Simulation summary

At the PBEsol ΔSCF on r2SCAN+rVV10 geometries level, a surface Hf atom (bonded to 5 O and N; 1.3 Å below the surface's top heavy atom; one of 4 alike) of aminated monoclinic HfO2(001), with 3.8 bridging NH2 and 3.8 bridging OH per nm² (remark: its lab check passed, but had no case like this; the surface is metastable, as it has a lower form; its calibration, in a metal, may not carry over; less sure for a transition metal in a compound) shows an E<sub>B</sub>(Hf 4f7/2) (E<sub>vac</sub> = 0, calibrated to one experimental line) of 20.25 eV.